At the optB88-vdW level, cubic intermetallic CoV (110) [Pm-3m] (thickness t = 8.1 Å) shows a work function of 4.37 eV.
At the r2SCAN level, rhombohedral intermetallic Au3In3Sn (0001) [R-3] (thickness t = 11.3 Å) shows a work function of 4.23 eV.
At the BEEF-vdW level, a thin (110)-oriented layer of intermetallic MgAg2Cu (around 11 angstroms thick, outermost silver swapped out for gold) shows a work function of 4.46 eV.
At the BLYP level, a thin (10-11)-oriented layer of iron tin germanide Fe3SnGe (roughly 8 angstroms thick, using the ordered phase's crystallographic axes, outermost iron atoms replaced by osmium) shows a work function of 4.10 eV.
At the LDA level, orthorhombic ZrAsS (100) [Immm] (thickness t = 3.6 Å) shows a work function of 4.23 eV.
According to r²SCAN+rVV10, the (010) surface of Y2IrNi [Amm2] (7.7 Å film) has a work function of 3.31 eV.
At the r2SCAN level, orthorhombic intermetallic Fe3Ir (100) [Pmmn] (thickness t = 8.0 Å) (remark: doubtful) shows a work function of 4.98 eV.
According to HSEsol+SOC, hexagonal intermetallic NbAu2 (10-10) [P6/mmm] (thickness t = 16.0 Å) (remark: doubtful) has a work function of 5.41 eV.